r2SCAN meta-GGA gives 4H-SiC(000-1) with an Y3Ge5 overlayer an interface energy per unit area of 1.55 J m-2. r2SCAN+rVV10 with HSE06 band edges predicts that Fm-3m PtSn2(111) on R-3m RbErO2(10-14) (remark: this method failed a lab check: a barrier's change between two metals on one substrate; 4f levels left out) has an electron barrier height of 2.19 eV and a hole barrier height of 2.90 eV.